When La1 Sr2 Zn9 (#166) is calculated with r2SCAN, the Sr 4d PDOS at EF (states/eV/Sr atom) is 0.81, the La 5d PDOS at EF (states/eV/La atom) is 1.02, the La 4f PDOS at EF (states/eV/La atom) is 0.15 and the Zn 3d PDOS at EF (states/eV/Zn atom) is 0.009.
When Co1 Mn4 N2 Zn1 (#187) is calculated with r2SCAN, the Mn 3d PDOS at EF (states/eV/Mn atom) is 0.35, the Co 3d PDOS at EF (states/eV/Co atom) is 0.41, the Zn 3d PDOS at EF (states/eV/Zn atom) is 0.007 and the N 2p PDOS at EF (states/eV/N atom) is 0.12.
We ran r2SCAN on Pt7 Sb4 Sm3 (#12) and found that its Sm 5d PDOS at EF (states/eV/Sm atom) is 0.43, its Pt 5d PDOS at EF (states/eV/Pt atom) is 0.34, its Sb 5s PDOS at EF (states/eV/Sb atom) is 0.036 and its Sb 5p PDOS at EF (states/eV/Sb atom) is 0.41.
When YTiAsO (P4/nmm) is calculated with r2SCAN, the Y 4d PDOS at EF (states/eV/Y atom) is 0.12, the Ti 3d PDOS at EF (states/eV/Ti atom) is 1.42, the As 4s PDOS at EF (states/eV/As atom) is 0.007, the As 4p PDOS at EF (states/eV/As atom) is 0.18 and the O 2p PDOS at EF (states/eV/O atom) is 0.039.
We ran r2SCAN on La2Y3Si4 (P21/c) and found that its La 5d PDOS at EF (states/eV/La atom) is 0.91, its La 4f PDOS at EF (states/eV/La atom) is 0.079, its Y 4d PDOS at EF (states/eV/Y atom) is 0.95 and its Si 3p PDOS at EF (states/eV/Si atom) is 0.18.
When Ga11 Hf3 Zn1 Zr1 (#99) is calculated with r2SCAN, the Hf 5d PDOS at EF (states/eV/Hf atom) is 0.44, the Zr 4d PDOS at EF (states/eV/Zr atom) is 0.44, the Zn 3d PDOS at EF (states/eV/Zn atom) is 0.010, the Ga 4s PDOS at EF (states/eV/Ga atom) is 0.034 and the Ga 4p PDOS at EF (states/eV/Ga atom) is 0.11.
We ran r2SCAN on Cr1 Mo1 Ni6 (#69) and found that its Mo 4d PDOS at EF (states/eV/Mo atom) is 0.70, its Cr 3d PDOS at EF (states/eV/Cr atom) is 0.99 and its Ni 3d PDOS at EF (states/eV/Ni atom) is 0.84.
When Ga1 Pt2 Y2 (#71) is calculated with r2SCAN, the Y 4d PDOS at EF (states/eV/Y atom) is 0.60, the Pt 5d PDOS at EF (states/eV/Pt atom) is 0.18, the Ga 4s PDOS at EF (states/eV/Ga atom) is 0.032 and the Ga 4p PDOS at EF (states/eV/Ga atom) is 0.60.
We ran r2SCAN on Mn1 P1 Ti1 (#62) and found that its Ti 3d PDOS at EF (states/eV/Ti atom) is 0.30, its Mn 3d PDOS at EF (states/eV/Mn atom) is 0.27 and its P 3p PDOS at EF (states/eV/P atom) is 0.026.
When Y6P3Se2S (C2/m) is calculated with r2SCAN, the Y 4d PDOS at EF (states/eV/Y atom) is 0.55, the P 3p PDOS at EF (states/eV/P atom) is 0.068, the Se 4p PDOS at EF (states/eV/Se atom) is 0.078 and the S 3p PDOS at EF (states/eV/S atom) is 0.070.
When LiPdCd2 (Fm-3m) is calculated with r2SCAN, the Pd 4d PDOS at EF (states/eV/Pd atom) is 0.16 and the Cd 4d PDOS at EF (states/eV/Cd atom) is 0.006.
We ran r2SCAN on Ag5 Ga5 Mg2 (#12) and found that its Ag 4d PDOS at EF (states/eV/Ag atom) is 0.062, its Ga 4s PDOS at EF (states/eV/Ga atom) is 0.12 and its Ga 4p PDOS at EF (states/eV/Ga atom) is 0.41.
When Ag1 Mg4 Sr1 Zn2 (#166) is calculated with r2SCAN, the Sr 4d PDOS at EF (states/eV/Sr atom) is 1.10, the Ag 4d PDOS at EF (states/eV/Ag atom) is 0.022 and the Zn 3d PDOS at EF (states/eV/Zn atom) is 0.005.
When Au1 Pt2 Sr5 (#140) is calculated with r2SCAN, the Sr 4d PDOS at EF (states/eV/Sr atom) is 0.54, the Pt 5d PDOS at EF (states/eV/Pt atom) is 0.12 and the Au 5d PDOS at EF (states/eV/Au atom) is 0.038.
When Ca1 In9 Ni2 (#191) is calculated with r2SCAN, the Ca 3d PDOS at EF (states/eV/Ca atom) is 0.32, the Ni 3d PDOS at EF (states/eV/Ni atom) is 0.56, the In 5s PDOS at EF (states/eV/In atom) is 0.15 and the In 5p PDOS at EF (states/eV/In atom) is 0.23.
When As4 Hf1 Ni3 Pd1 Ti2 (#6) is calculated with r2SCAN, the Hf 5d PDOS at EF (states/eV/Hf atom) is 0.20, the Ti 3d PDOS at EF (states/eV/Ti atom) is 0.42, the Ni 3d PDOS at EF (states/eV/Ni atom) is 0.17, the Pd 4d PDOS at EF (states/eV/Pd atom) is 0.073, the As 4s PDOS at EF (states/eV/As atom) is 0.005 and the As 4p PDOS at EF (states/eV/As atom) is 0.069.
When Cr2MnCo (P4mm) is calculated with r2SCAN, the Cr 3d PDOS at EF (states/eV/Cr atom) is 0.40, the Mn 3d PDOS at EF (states/eV/Mn atom) is 0.085 and the Co 3d PDOS at EF (states/eV/Co atom) is 0.41.
When Zr2PtGa3 (Fmmm) is calculated with r2SCAN, the Zr 4d PDOS at EF (states/eV/Zr atom) is 0.77, the Pt 5d PDOS at EF (states/eV/Pt atom) is 0.33, the Ga 4s PDOS at EF (states/eV/Ga atom) is 0.010 and the Ga 4p PDOS at EF (states/eV/Ga atom) is 0.12.
We ran r2SCAN on Au1 Pd3 Sn4 Y2 (#115) and found that its Y 4d PDOS at EF (states/eV/Y atom) is 0.67, its Pd 4d PDOS at EF (states/eV/Pd atom) is 0.21, its Au 5d PDOS at EF (states/eV/Au atom) is 0.10, its Sn 5s PDOS at EF (states/eV/Sn atom) is 0.064 and its Sn 5p PDOS at EF (states/eV/Sn atom) is 0.35.
When Au2 Sr3 (#127) is calculated with r2SCAN, the Sr 4d PDOS at EF (states/eV/Sr atom) is 0.77 and the Au 5d PDOS at EF (states/eV/Au atom) is 0.046.
When Cu1 Sb1 Zr2 (#11) is calculated with r2SCAN, the Zr 4d PDOS at EF (states/eV/Zr atom) is 1.16, the Cu 3d PDOS at EF (states/eV/Cu atom) is 0.17, the Sb 5s PDOS at EF (states/eV/Sb atom) is 0.009 and the Sb 5p PDOS at EF (states/eV/Sb atom) is 0.080.
We ran r2SCAN on Ga2 Th1 (#141) and found that its Th 6d PDOS at EF (states/eV/Th atom) is 0.17, its Th 5f PDOS at EF (states/eV/Th atom) is 0.10, its Ga 4s PDOS at EF (states/eV/Ga atom) is 0.008 and its Ga 4p PDOS at EF (states/eV/Ga atom) is 0.048.
We ran r2SCAN on Au1 Hf4 In1 (#123) and found that its Hf 5d PDOS at EF (states/eV/Hf atom) is 0.59, its Au 5d PDOS at EF (states/eV/Au atom) is 0.057, its In 5s PDOS at EF (states/eV/In atom) is 0.059 and its In 5p PDOS at EF (states/eV/In atom) is 0.39.
We ran r²SCAN+rVV10 on ordered K₁.₅Li₀.₅US₃ (#12) and found that its U 6d PDOS at EF (states/eV/U atom) is 0.059, its U 5f PDOS at EF (states/eV/U atom) is 0.86 and its S 3p PDOS at EF (states/eV/S atom) is 0.035.